First-principles data

1. BaC2 (C2/m): hybrid DFT (HSE06) volume 23 Å³/atom
2. trigonal ScAlTe2 (P-3m1), 4/4 superlattice: mBEEF density of states within about 0.4 eV of the Fermi level 0.482 states/eV per atom